Simulation summary

According to r2SCAN molecular dynamics, one impact of a neutral 25 eV Ar atom on hydroxylated monoclinic HfO2(-111) with 2.3 singly coordinated and 2.3 bridging OH per nm², after OH-for-Cl exchange at 3.1 per nm² (incidence along the surface normal, lateral distance 0.33 Å to the Hf atom 1.4 Å below the top and 1.66 Å to the O atom 0.9 Å below the top, slab temperature 0 K) (remark: not checked against measurements; one trajectory, not a mean) has a kinetic energy of the reflected Ar of 11.67 eV, a share of its energy that the reflected Ar keeps of 46.7 %, an exit angle of the reflected Ar (from the normal) of 19 degrees and a scattering angle of the reflected Ar (from its incident direction) of 161 degrees.